formula	system	method	shortest Mg–Ni interatomic distance [angstrom]	shortest Mg–Al interatomic distance [angstrom]	Bader partial charge on the Mg solute [e]	increase in normal expansion over the pure, solute-free grain boundary [angstrom]
Mg substituting for Al at the Σ3 (111)[1$\bar{1}$0] symmetric tilt grain boundary in CsCl-type NiAl	1.76 solute atoms per nm²	r²SCAN	2.66	2.93	1.60	0.04